First-principles data

A Mg monovacancy (V_Mg) in rock salt magnesium oxide (charge 0, spin 1, about D4h symmetry, nucleus: Mg with 6 O at 2.04 to 2.14 Å, 2.14 Å from the atom with the most spin, mean of 8 alike) was studied in HSE (remark: HSE06, which gave the structure, may spread the hole too far; the isotropic part lacks core polarization), where its magnesium-25 hyperfine interaction along the principal axis of weakest coupling equals 0.93 MHz, its ²⁵Mg principal hyperfine coupling constant of intermediate magnitude equals 1.22 MHz and its largest-magnitude principal value of the ²⁵Mg hyperfine tensor equals 1.28 MHz.